Simulation summary

Compound; Case; Theory; Remark; Result
indium gallium oxide (amorphous, 1 In per 1 Ga); "In atom (neighbours O at 2.08, 2.16, 2.17, 2.17, 2.32 and 2.32 Å; nearest metal Ga at 3.02 Å; 3.78 Å from the defect) at interstitial H (charge +1; as a hydroxyl; nearest metals In at 2.4 Å, Ga at 2.4 Å, Ga at 2.5 Å, In at 2.6 Å and In at 3.8 Å)"; HSE06 on r²SCAN geometries; "such values missed their lab check, which had only other elements; a learned potential made the glass"; "C_Q (e²qQ/h) of ¹¹⁵In -182 MHz; quadrupolar asymmetry 0.31"
amorphous In-Ga oxide (In:Ga = 2:1); "In atom (bonded to 6 O; 3.82 Å from the defect) at interstitial H (charge -1; as a hydroxyl; nearest metals In at 2.6 Å, In at 2.6 Å, Ga at 2.8 Å, Ga at 2.9 Å and In at 2.9 Å)"; HSE06 on r²SCAN geometries; "such values missed their lab check, which had only other elements; a learned potential made the glass; it may ionize in a larger cell; metals trap two of the electrons, and in HSE06 such forms are almost never as stable as charge +1; includes a lasting rearrangement of the glass"; C_Q (e²qQ/h) of ¹¹⁵In 290 MHz
amorphous-phase In2O3; "In atom (bonded to 5 O; 2.57 Å from the defect) at interstitial H (charge +1; as a hydroxyl; nearest metals In at 2.4 Å, In at 2.6 Å, In at 2.7 Å, In at 2.9 Å and In at 3.0 Å)"; LAK on r²SCAN geometries; "such values missed their lab check, which had only other elements; a learned potential made the glass"; C_Q (e²qQ/h) of ¹¹⁵In -238 MHz
indium gallium oxide (amorphous, 3 In per 1 Ga); In atom (bonded to 6 O at 2.11 to 2.34 Å), defect-free, quenched sample 8; LAK on r²SCAN geometries; "such values missed their lab check, which had only other elements; a learned potential made the glass"; C_Q (e²qQ/h) of ¹¹⁵In 185 MHz
indium zinc oxide (amorphous, 2 In per 1 Zn); "In atom (bonded to 6 O; to 4 O without the defect; 3.90 Å from the defect) at an O vacancy (charge +2; the missing O was bonded to 3 In; nearest metals In at 2.0 Å, In at 2.5 Å, In at 3.4 Å, In at 3.5 Å and In at 3.7 Å)"; HSE06 on r²SCAN geometries; "such values missed their lab check, which had only other elements; a learned potential made the glass"; C_Q (e²qQ/h) of ¹¹⁵In 267 MHz
amorphous In-Zn oxide (In:Zn = 5:1); "In atom (bonded to 5 O; 3.89 Å from the defect) at an O vacancy (charge +2; the missing O was bonded to 2 In and 1 Zn; nearest metals Zn at 2.3 Å, In at 2.3 Å, In at 2.5 Å, Zn at 3.0 Å and Zn at 3.1 Å)"; r2SCAN; "such values missed their lab check, which had only other elements; a learned potential made the glass"; "C_Q (e²qQ/h) of ¹¹⁵In 270 MHz; quadrupolar asymmetry 0.40"
amorphous In-Ga oxide (In:Ga = 1:5); "In atom (bonded to 6 O; 3.46 Å from the defect) at interstitial H (charge -1; as H on metal; nearest metals Ga at 1.5 Å, Ga at 2.2 Å, Ga at 2.6 Å, Ga at 3.2 Å and Ga at 3.3 Å)"; LAK on r²SCAN geometries; "such values missed their lab check, which had only other elements; a learned potential made the glass; usually not the lowest form at this charge"; C_Q (e²qQ/h) of ¹¹⁵In 239 MHz
amorphous In-Ga-Zn oxide (In:Ga:Zn = 3:1:1); "In atom (bonded to 5 O and 1 H; to 6 O without the defect; 1.99 Å from the defect) at an O vacancy holding two H (charge +2; as one H on metal and a hydroxyl; the missing O was bonded to 3 In and 1 Zn; nearest metals In at 2.1 Å, In at 2.2 Å, Zn at 2.7 Å, In at 2.7 Å and Zn at 2.9 Å)"; LAK on r²SCAN geometries; "such values missed their lab check, which had only other elements; a learned potential made the glass"; C_Q (e²qQ/h) of ¹¹⁵In -135 MHz
amorphous mixed oxide of indium, gallium and zinc in the atomic proportions 2:1:3; "In atom (bonded to 6 O; 3.91 Å from the defect) at an O vacancy (charge +2; the missing O was bonded to 2 In and 2 Zn; nearest metals In at 2.4 Å, In at 2.4 Å, Zn at 2.6 Å, Zn at 3.4 Å and Zn at 3.5 Å)"; HSE06 on r²SCAN geometries; "such values missed their lab check, which had only other elements; a learned potential made the glass"; C_Q (e²qQ/h) of ¹¹⁵In 173 MHz
amorphous InGaZnO4; "In atom (bonded to 5 O and 1 H; to 5 O without the defect; 1.96 Å from the defect) at an O vacancy holding two H (charge 0; as one H on metal and a hydroxyl; the missing O was bonded to 3 In; nearest metals In at 2.0 Å, In at 2.2 Å, In at 2.3 Å, Zn at 3.0 Å and In at 3.2 Å)"; LAK on r²SCAN geometries; "such values missed their lab check, which had only other elements; a learned potential made the glass; includes a lasting rearrangement of the glass"; C_Q (e²qQ/h) of ¹¹⁵In 189 MHz
amorphous mixed oxide of indium, gallium and zinc in the atomic proportions 1:2:1; "In atom (bonded to 5 O; to 6 O without the defect; 2.31 Å from the defect) at an O vacancy holding one H (charge +1; as H on metal; the missing O was bonded to 2 In and 1 Ga; nearest metals Ga at 1.9 Å, In at 2.3 Å, In at 2.3 Å, Zn at 3.0 Å and In at 3.7 Å)"; HSE06 on r²SCAN geometries; "such values missed their lab check, which had only other elements; a learned potential made the glass"; C_Q (e²qQ/h) of ¹¹⁵In 93 MHz
amorphous mixed oxide of indium, gallium and zinc in the atomic proportions 4:1:1; "In atom (bonded to 6 O; 3.77 Å from the defect) at an O vacancy with one H 3.6 Å away (charge -1; as H on metal; the missing O was bonded to 2 In, 1 Ga and 1 Zn; the metals nearest to the vacant site are Zn at 1.8 Å, In at 1.8 Å, Zn at 2.5 Å, In at 2.7 Å and In at 3.5 Å)"; r2SCAN; "such values missed their lab check, which had only other elements; a learned potential made the glass; it may ionize in a larger cell; metals trap two of the electrons, and in HSE06 such forms are almost never as stable as charge +1"; "C_Q (e²qQ/h) of ¹¹⁵In -167 MHz; quadrupolar asymmetry 0.56"
amorphous mixed oxide of indium, gallium and zinc in the atomic proportions 3:2:1; "In atom (with a share of the trapped electrons; neighbours O at 2.11, 2.11, 2.21, 2.45 and 2.50 Å; nearest metal Ga at 3.05 Å; 3.49 Å from the defect) at interstitial H (charge -1; as a hydroxyl; nearest metals Ga at 2.5 Å, In at 2.7 Å, In at 2.9 Å, In at 2.9 Å and In at 3.0 Å)"; r2SCAN; "such values missed their lab check, which had only other elements; a learned potential made the glass; it may ionize in a larger cell; metals trap two of the electrons, and in HSE06 such forms are almost never as stable as charge +1; includes a lasting rearrangement of the glass"; "C_Q (e²qQ/h) of ¹¹⁵In -217 MHz; quadrupolar asymmetry 0.46"
amorphous mixed oxide of indium, gallium and zinc in the atomic proportions 2:3:1; "In atom (bonded to 6 O; 3.64 Å from the defect) at an O vacancy with one H 3.9 Å away (charge -1; as H on metal; the missing O was bonded to 1 In, 2 Ga and 1 Zn; the metals nearest to the vacant site are Zn at 1.5 Å, Ga at 1.8 Å, Ga at 2.1 Å, Zn at 2.6 Å and In at 3.6 Å)"; HSE06 on r²SCAN geometries; "such values missed their lab check, which had only other elements; a learned potential made the glass; metals trap two of the electrons, and in HSE06 such forms are almost never as stable as charge +1"; C_Q (e²qQ/h) of ¹¹⁵In -172 MHz
amorphous mixed oxide of indium, gallium and zinc in the atomic proportions 5:1:3; "In atom (bonded to 6 O; to 5 O without the defect; 3.91 Å from the defect) at an O vacancy holding one H (charge +1; as H on metal; the missing O was bonded to 2 In and 2 Zn; nearest metals In at 1.9 Å, Zn at 2.0 Å, Zn at 2.4 Å, In at 2.6 Å and Ga at 3.5 Å)"; LAK on r²SCAN geometries; "such values missed their lab check, which had only other elements; a learned potential made the glass"; C_Q (e²qQ/h) of ¹¹⁵In 390 MHz
amorphous mixed oxide of indium, gallium and zinc in the atomic proportions 2:1:2; "In atom (with a share of the trapped electrons; neighbours O at 2.11, 2.17, 2.22 and 2.31 Å; nearest metal In at 2.84 Å; 2.1 Å from the defect) at an O vacancy with one H 2.9 Å away (charge -1; as H on metal; the missing O was bonded to 2 Ga and 1 Zn; the metals nearest to the vacant site are In at 2.1 Å, In at 2.1 Å, Zn at 2.2 Å, Zn at 3.3 Å and Ga at 3.4 Å)"; r2SCAN; "such values missed their lab check, which had only other elements; a learned potential made the glass; it may ionize in a larger cell; metals trap two of the electrons, and in HSE06 such forms are almost never as stable as charge +1; includes a lasting rearrangement of the glass; the sign means little, as η is near 1"; "C_Q (e²qQ/h) of ¹¹⁵In -87 MHz; quadrupolar asymmetry 0.95"
amorphous In-Zn oxide (In:Zn = 1:3); In atom (bonded to 5 O at 2.08 to 2.24 Å), defect-free, quenched sample 5; LAK on r²SCAN geometries; "such values missed their lab check, which had only other elements; a learned potential made the glass; the sign means little, as η is near 1"; C_Q (e²qQ/h) of ¹¹⁵In -133 MHz
amorphous mixed oxide of indium, gallium and zinc in the atomic proportions 5:1:6; "In atom (bonded to 6 O; 2.70 Å from the defect) at an O vacancy holding two H (charge +2; as one H on metal and a hydroxyl; the missing O was bonded to 4 Zn; nearest metals Zn at 1.9 Å, Zn at 1.9 Å, Zn at 2.0 Å, Zn at 2.0 Å and Ga at 3.6 Å)"; HSE06 on r²SCAN geometries; "such values missed their lab check, which had only other elements; a learned potential made the glass"; C_Q (e²qQ/h) of ¹¹⁵In 170 MHz
indium zinc oxide (amorphous, 1 In per 2 Zn); In atom (bonded to 5 O at 2.13 to 2.20 Å), defect-free, quenched sample 6; LAK on r²SCAN geometries; "such values missed their lab check, which had only other elements; a learned potential made the glass"; C_Q (e²qQ/h) of ¹¹⁵In 246 MHz
amorphous mixed oxide of indium, gallium and zinc in the atomic proportions 10:1:1; In atom (bonded to 5 O at 2.10 to 2.29 Å), defect-free, quenched sample 7; LAK on r²SCAN geometries; "such values missed their lab check, which had only other elements; a learned potential made the glass"; C_Q (e²qQ/h) of ¹¹⁵In 166 MHz
indium zinc oxide (amorphous, 1 In per 1 Zn); In atom (bonded to 6 O at 2.08 to 2.27 Å), defect-free, quenched sample 7; r²SCAN with semicore states; "such values missed their lab check, which had only other elements; a learned potential made the glass"; C_Q (e²qQ/h) of ¹¹⁵In -218 MHz
amorphous mixed oxide of indium, gallium and zinc in the atomic proportions 1:4:1; "In atom (bonded to 5 O; 3.82 Å from the defect) at an O vacancy (charge +2; the missing O was bonded to 3 Ga; nearest metals Ga at 1.7 Å, Ga at 2.3 Å, Ga at 2.3 Å, Ga at 3.4 Å and Ga at 3.6 Å)"; r2SCAN; "such values missed their lab check, which had only other elements; a learned potential made the glass"; "C_Q (e²qQ/h) of ¹¹⁵In -349 MHz; quadrupolar asymmetry 0.75"
indium gallium oxide (amorphous, 1 In per 2 Ga); "In atom (with a share of the trapped electrons; neighbours O at 2.17, 2.23, 2.32 and 2.55 Å; nearest metal In at 2.86 Å; 4.03 Å from the defect) at an O vacancy holding one H (charge -1; as H on metal; the missing O was bonded to 3 Ga; nearest metals Ga at 1.9 Å, Ga at 2.1 Å, Ga at 2.4 Å, Ga at 2.7 Å and Ga at 3.4 Å)"; r2SCAN; "such values missed their lab check, which had only other elements; a learned potential made the glass; it may ionize in a larger cell; metals trap two of the electrons, and in HSE06 such forms are almost never as stable as charge +1"; "C_Q (e²qQ/h) of ¹¹⁵In 158 MHz; quadrupolar asymmetry 0.38"
amorphous mixed oxide of indium, gallium and zinc in the atomic proportions 3:1:2; "In atom (bonded to 6 O; to 7 O without the defect; 2.93 Å from the defect) at interstitial H (charge +1; as a hydroxyl; nearest metals Ga at 2.3 Å, In at 2.7 Å, In at 2.7 Å, In at 2.9 Å and In at 2.9 Å)"; HSE06 on r²SCAN geometries; "such values missed their lab check, which had only other elements; a learned potential made the glass; includes a lasting rearrangement of the glass"; C_Q (e²qQ/h) of ¹¹⁵In -196 MHz
amorphous mixed oxide of indium, gallium and zinc in the atomic proportions 2:1:1; "In atom (bonded to 5 O; 3.53 Å from the defect) at an O vacancy (charge +2; the missing O was bonded to 3 In and 1 Zn; nearest metals In at 2.2 Å, In at 2.4 Å, In at 2.4 Å, Zn at 2.9 Å and Ga at 3.5 Å)"; HSE06 on r²SCAN geometries; "such values missed their lab check, which had only other elements; a learned potential made the glass; includes a lasting rearrangement of the glass"; C_Q (e²qQ/h) of ¹¹⁵In 170 MHz
amorphous mixed oxide of indium, gallium and zinc in the atomic proportions 1:3:6; "In atom (with a share of the trapped electrons; neighbours O at 2.14, 2.18 and 2.23 Å; nearest metal Ga at 2.65 Å; 2.83 Å from the defect) at interstitial H (charge -1; as a hydroxyl; nearest metals Zn at 2.6 Å, Zn at 2.6 Å, Zn at 2.6 Å, Ga at 2.7 Å and Zn at 2.7 Å)"; r2SCAN; "such values missed their lab check, which had only other elements; a learned potential made the glass; metals trap two of the electrons, and in HSE06 such forms are almost never as stable as charge +1; includes a lasting rearrangement of the glass"; "C_Q (e²qQ/h) of ¹¹⁵In 297 MHz; quadrupolar asymmetry 0.77"